{"compound": "WPtAu", "space_group": "P4/nmm", "method": "PET-OMat-S (machine-learned potential)", "polycrystalline shear modulus in the Voigt-Reuss-Hill approximation [GPa]": 51.65, "E_VRH [GPa]": 142.4, "single-crystal elastic constant C11 [GPa]": 368.4, "single-crystal elastic constant C12 [GPa]": 130.2, "single-crystal elastic constant C13 [GPa]": 135.8, "single-crystal elastic constant C33 [GPa]": 251.5}
{"compound": "NaLa2TlSe4", "space_group": "P2/m", "method": "GGA-PBEsol", "polycrystalline shear modulus in the Voigt-Reuss-Hill approximation [GPa]": 20.11, "E_VRH [GPa]": 51.35, "ν (Hill average)": 0.277, "longitudinal wave velocity of the polycrystalline aggregate [km s⁻¹]": 3.367, "isotropic aggregate VS [km s⁻¹]": 1.870, "θD from elastic constants [K]": 200.4}
{"compound": "Mg3Zn3S4Se2", "space_group": "P3m1", "method": "GGA-PBEsol", "polycrystalline shear modulus in the Voigt-Reuss-Hill approximation [GPa]": 20.95, "E_VRH [GPa]": 56.47, "single-crystal elastic constant C11 [GPa]": 93.07, "single-crystal elastic constant C12 [GPa]": 48.24}
{"compound": "Sb4Te4Se3S", "space_group": "P1", "method": "PET-OMAD-S+D3(BJ) (machine-learned potential)", "polycrystalline shear modulus in the Voigt-Reuss-Hill approximation [GPa]": 16.55, "E_VRH [GPa]": 44.05, "maximum zone-centre vibrational frequency of the computational cell [cm^-1]": 275.4, "ν (Hill average)": 0.331, "longitudinal wave velocity of the polycrystalline aggregate [km s⁻¹]": 3.127, "isotropic aggregate VS [km s⁻¹]": 1.572}
{"compound": "In3Se4", "space_group": "P-43m", "method": "SevenNet-l3i5 (machine-learned potential)", "polycrystalline shear modulus in the Voigt-Reuss-Hill approximation [GPa]": 9.23, "E_VRH [GPa]": 23.90, "single-crystal elastic constant C11 [GPa]": 29.48, "single-crystal elastic constant C12 [GPa]": 14.35, "single-crystal elastic constant C44 [GPa]": 10.54, "ν (Hill average)": 0.295}
{"compound": "Pt2CuGa", "space_group": "P4/mmm", "method": "PET-OMat-S (machine-learned potential)", "polycrystalline shear modulus in the Voigt-Reuss-Hill approximation [GPa]": 67.11, "E_VRH [GPa]": 179.8, "single-crystal elastic constant C11 [GPa]": 264.9, "single-crystal elastic constant C12 [GPa]": 154.0, "single-crystal elastic constant C13 [GPa]": 150.8, "single-crystal elastic constant C33 [GPa]": 238.5}
{"compound": "Sr2AlO4", "space_group": "I4/mmm", "method": "MACE-MPA-0 (machine-learned potential)", "polycrystalline shear modulus in the Voigt-Reuss-Hill approximation [GPa]": 52.10, "E_VRH [GPa]": 133.4, "single-crystal elastic constant C11 [GPa]": 168.6, "single-crystal elastic constant C12 [GPa]": 65.99, "single-crystal elastic constant C13 [GPa]": 69.95, "single-crystal elastic constant C33 [GPa]": 160.5}
{"compound": "Ba3EuH4Cl4", "space_group": "I4mm", "method": "r²SCAN", "polycrystalline shear modulus in the Voigt-Reuss-Hill approximation [GPa]": 20.16, "E_VRH [GPa]": 51.19, "maximum zone-centre vibrational frequency of the computational cell [cm^-1]": 916.2, "maximum local spin moment [μB]": 6.836, "excess enthalpy over a mechanical mixture of P4/nmm EuHCl and P4/nmm BaHCl [meV/atom]": 14.52, "ν (Hill average)": 0.270}
{"compound": "Hf4Ti4C5", "space_group": "R3m", "method": "PET-MAD-S 1.6 (machine-learned potential)", "polycrystalline shear modulus in the Voigt-Reuss-Hill approximation [GPa]": 120.5, "E_VRH [GPa]": 284.0, "single-crystal elastic constant C11 [GPa]": 336.5, "single-crystal elastic constant C12 [GPa]": 69.16, "single-crystal elastic constant C13 [GPa]": 56.40, "single-crystal elastic constant C33 [GPa]": 292.4}
{"compound": "Co8Ni2Pt", "space_group": "C2/m", "method": "PET-OMat-S (machine-learned potential)", "polycrystalline shear modulus in the Voigt-Reuss-Hill approximation [GPa]": 89.47, "E_VRH [GPa]": 226.3, "maximum zone-centre vibrational frequency of the computational cell [cm^-1]": 250.4, "excess enthalpy over a mechanical mixture of C2/m Co8Ni3 and C2/m Co8Pt3 [meV/atom]": 4.910, "ν (Hill average)": 0.265, "longitudinal wave velocity of the polycrystalline aggregate [km s⁻¹]": 5.174}
{"compound": "Fe2RuSn3", "space_group": "Imma", "method": "PET-OMat-S (machine-learned potential)", "polycrystalline shear modulus in the Voigt-Reuss-Hill approximation [GPa]": 51.54, "E_VRH [GPa]": 131.8, "maximum zone-centre vibrational frequency of the computational cell [cm^-1]": 239.1, "excess enthalpy over a mechanical mixture of P6/mmm FeSn and P6/mmm RuSn [meV/atom]": -12.68, "ν (Hill average)": 0.279, "longitudinal wave velocity of the polycrystalline aggregate [km s⁻¹]": 4.465}
{"compound": "PbCd3S4", "space_group": "Cm", "method": "HSE", "polycrystalline shear modulus in the Voigt-Reuss-Hill approximation [GPa]": 10.20, "E_VRH [GPa]": 27.72, "ν (Hill average)": 0.359, "longitudinal wave velocity of the polycrystalline aggregate [km s⁻¹]": 2.963, "isotropic aggregate VS [km s⁻¹]": 1.391, "θD from elastic constants [K]": 156.4}
{"compound": "CaNi2Ga2", "space_group": "P4/nmm", "method": "PET-OMat-S (machine-learned potential)", "polycrystalline shear modulus in the Voigt-Reuss-Hill approximation [GPa]": 19.02, "E_VRH [GPa]": 52.99, "single-crystal elastic constant C11 [GPa]": 118.4, "single-crystal elastic constant C12 [GPa]": 44.17, "single-crystal elastic constant C13 [GPa]": 83.13, "single-crystal elastic constant C33 [GPa]": 104.0}
{"compound": "cubic K2IrBr6", "method": "MACE-MPA-0 (machine-learned potential)", "polycrystalline shear modulus in the Voigt-Reuss-Hill approximation [GPa]": 3.71, "E_VRH [GPa]": 9.99, "single-crystal elastic constant C11 [GPa]": 13.18, "single-crystal elastic constant C12 [GPa]": 9.76, "single-crystal elastic constant C44 [GPa]": 6.19, "ν (Hill average)": 0.347}
{"compound": "Y2Cu2Te", "space_group": "P-6m2", "method": "SevenNet-0 (machine-learned potential)", "polycrystalline shear modulus in the Voigt-Reuss-Hill approximation [GPa]": 22.64, "E_VRH [GPa]": 60.38, "single-crystal elastic constant C11 [GPa]": 89.38, "single-crystal elastic constant C12 [GPa]": 55.92, "single-crystal elastic constant C13 [GPa]": 43.45, "single-crystal elastic constant C33 [GPa]": 82.21}
{"compound": "Au3Al3Se5S", "space_group": "Cm", "method": "HSE", "polycrystalline shear modulus in the Voigt-Reuss-Hill approximation [GPa]": 25.02, "E_VRH [GPa]": 67.10, "excess enthalpy over a mechanical mixture of R-3m AuAlS2 and R-3m AuAlSe2 [meV/atom]": 7.129, "ν (Hill average)": 0.341, "longitudinal wave velocity of the polycrystalline aggregate [km s⁻¹]": 3.905, "isotropic aggregate VS [km s⁻¹]": 1.919}
{"compound": "KLiNb2O6", "space_group": "R3", "method": "optB88-vdW", "polycrystalline shear modulus in the Voigt-Reuss-Hill approximation [GPa]": 26.69, "E_VRH [GPa]": 67.53, "maximum zone-centre vibrational frequency of the computational cell [cm^-1]": 767.7, "ν (Hill average)": 0.265, "longitudinal wave velocity of the polycrystalline aggregate [km s⁻¹]": 4.771, "isotropic aggregate VS [km s⁻¹]": 2.698}
{"compound": "VPdAu", "space_group": "I4mm", "method": "MACE-MPA-0 (machine-learned potential)", "polycrystalline shear modulus in the Voigt-Reuss-Hill approximation [GPa]": 51.56, "E_VRH [GPa]": 137.6, "single-crystal elastic constant C11 [GPa]": 211.7, "single-crystal elastic constant C12 [GPa]": 90.19, "single-crystal elastic constant C13 [GPa]": 114.7, "single-crystal elastic constant C33 [GPa]": 179.5}
{"compound": "HfNb2AlC2", "space_group": "P63/mmc", "method": "PET-OMat-S (machine-learned potential)", "polycrystalline shear modulus in the Voigt-Reuss-Hill approximation [GPa]": 124.7, "E_VRH [GPa]": 305.3, "single-crystal elastic constant C11 [GPa]": 339.1, "single-crystal elastic constant C12 [GPa]": 95.93, "single-crystal elastic constant C13 [GPa]": 119.0, "single-crystal elastic constant C33 [GPa]": 313.9}
{"compound": "Mg3BeC4N8", "space_group": "I222", "method": "PET-OMat-S (machine-learned potential)", "polycrystalline shear modulus in the Voigt-Reuss-Hill approximation [GPa]": 18.87, "E_VRH [GPa]": 52.37, "maximum zone-centre vibrational frequency of the computational cell [cm^-1]": 2166, "excess enthalpy over a mechanical mixture of I-4m2 BeCN2 and I-4m2 MgCN2 [meV/atom]": -4.792, "ν (Hill average)": 0.388, "longitudinal wave velocity of the polycrystalline aggregate [km s⁻¹]": 7.282}
{"compound": "Al3In3Ga2P2As6", "space_group": "Cm", "method": "PET-MAD-S 1.6+D3(BJ) (machine-learned potential)", "polycrystalline shear modulus in the Voigt-Reuss-Hill approximation [GPa]": 35.24, "E_VRH [GPa]": 89.87, "maximum zone-centre vibrational frequency of the computational cell [cm^-1]": 416.1, "excess enthalpy over a mechanical mixture of P3m1 In3GaPAs3 and P3m1 Al3GaPAs3 [meV/atom]": 4.241, "ν (Hill average)": 0.275, "Vickers hardness predicted by an empirical model [GPa]": 5.321}
{"compound": "NaGaTe2", "space_group": "I-42d", "method": "MACE-MPA-0 (machine-learned potential)", "polycrystalline shear modulus in the Voigt-Reuss-Hill approximation [GPa]": 7.26, "E_VRH [GPa]": 19.45, "single-crystal elastic constant C11 [GPa]": 40.33, "single-crystal elastic constant C12 [GPa]": 13.52, "single-crystal elastic constant C13 [GPa]": 16.59, "single-crystal elastic constant C33 [GPa]": 19.38}
{"compound": "MgAl2SeS3", "space_group": "Cm", "method": "GGA-PBEsol", "polycrystalline shear modulus in the Voigt-Reuss-Hill approximation [GPa]": 19.76, "E_VRH [GPa]": 51.38, "maximum zone-centre vibrational frequency of the computational cell [cm^-1]": 471.2, "excess enthalpy over a mechanical mixture of I-42m MgAl2Se4 and I-42m MgAl2S4 [meV/atom]": 3.581, "ν (Hill average)": 0.300, "longitudinal wave velocity of the polycrystalline aggregate [km s⁻¹]": 5.063}
{"compound": "Ba4SbI5", "space_group": "C2/m", "method": "PET-MAD-S 1.6 (machine-learned potential)", "remark": "doubtful", "polycrystalline shear modulus in the Voigt-Reuss-Hill approximation [GPa]": 9.14, "E_VRH [GPa]": 23.27, "ν (Hill average)": 0.274, "longitudinal wave velocity of the polycrystalline aggregate [km s⁻¹]": 2.570, "isotropic aggregate VS [km s⁻¹]": 1.435, "θD from elastic constants [K]": 130.1}
{"compound": "RbK2OCl", "space_group": "P4/mbm", "method": "HSE", "polycrystalline shear modulus in the Voigt-Reuss-Hill approximation [GPa]": 11.89, "E_VRH [GPa]": 29.85, "single-crystal elastic constant C11 [GPa]": 32.89, "single-crystal elastic constant C12 [GPa]": 14.59, "single-crystal elastic constant C13 [GPa]": 10.97, "single-crystal elastic constant C33 [GPa]": 45.26}
{"compound": "CoNi2Zn", "space_group": "I4/mmm", "method": "MACE-MPA-0 (machine-learned potential)", "polycrystalline shear modulus in the Voigt-Reuss-Hill approximation [GPa]": 71.57, "E_VRH [GPa]": 188.6, "single-crystal elastic constant C11 [GPa]": 222.4, "single-crystal elastic constant C12 [GPa]": 121.8, "single-crystal elastic constant C13 [GPa]": 158.1, "single-crystal elastic constant C33 [GPa]": 253.2}
{"compound": "Fr3CuAg2Sb2", "space_group": "C2/m", "method": "PET-MAD-S 1.6 (machine-learned potential)", "polycrystalline shear modulus in the Voigt-Reuss-Hill approximation [GPa]": 5.61, "E_VRH [GPa]": 15.30, "maximum zone-centre vibrational frequency of the computational cell [cm^-1]": 227.0, "ν (Hill average)": 0.364, "longitudinal wave velocity of the polycrystalline aggregate [km s⁻¹]": 2.004, "isotropic aggregate VS [km s⁻¹]": 0.928}
{"compound": "Pb2Ti4O9ClF", "space_group": "Cm", "method": "SevenNet-0 (machine-learned potential)", "polycrystalline shear modulus in the Voigt-Reuss-Hill approximation [GPa]": 34.34, "E_VRH [GPa]": 91.71, "maximum zone-centre vibrational frequency of the computational cell [cm^-1]": 833.7, "ν (Hill average)": 0.336, "longitudinal wave velocity of the polycrystalline aggregate [km s⁻¹]": 5.002, "isotropic aggregate VS [km s⁻¹]": 2.488}
{"compound": "Hf2Ga2Al", "space_group": "Fdd2", "method": "PET-OMAD-S (machine-learned potential)", "polycrystalline shear modulus in the Voigt-Reuss-Hill approximation [GPa]": 63.27, "E_VRH [GPa]": 159.8, "ν (Hill average)": 0.263, "longitudinal wave velocity of the polycrystalline aggregate [km s⁻¹]": 4.417, "isotropic aggregate VS [km s⁻¹]": 2.506, "θD from elastic constants [K]": 321.0}
{"compound": "Co2Hf3Si4", "space_group": "C2/m", "method": "PET-OMat-S (machine-learned potential)", "polycrystalline shear modulus in the Voigt-Reuss-Hill approximation [GPa]": 76.86, "E_VRH [GPa]": 199.3, "ν (Hill average)": 0.296, "longitudinal wave velocity of the polycrystalline aggregate [km s⁻¹]": 5.318, "isotropic aggregate VS [km s⁻¹]": 2.862, "θD from elastic constants [K]": 385.3}
{"compound": "Hf5Te6Se2", "space_group": "C2/m", "method": "MACE-MPA-0 (machine-learned potential)", "polycrystalline shear modulus in the Voigt-Reuss-Hill approximation [GPa]": 17.14, "E_VRH [GPa]": 45.82, "maximum zone-centre vibrational frequency of the computational cell [cm^-1]": 193.3, "excess enthalpy over a mechanical mixture of C2/m Hf5Te8 and C2/m Hf5Se8 [meV/atom]": 4.737, "ν (Hill average)": 0.337, "longitudinal wave velocity of the polycrystalline aggregate [km s⁻¹]": 2.911}
{"compound": "In3Au2Sb3P2", "space_group": "C2/m", "method": "MACE-MPA-0 (machine-learned potential)", "polycrystalline shear modulus in the Voigt-Reuss-Hill approximation [GPa]": 16.65, "E_VRH [GPa]": 45.53, "maximum zone-centre vibrational frequency of the computational cell [cm^-1]": 180.5, "ν (Hill average)": 0.367, "longitudinal wave velocity of the polycrystalline aggregate [km s⁻¹]": 3.120, "isotropic aggregate VS [km s⁻¹]": 1.430}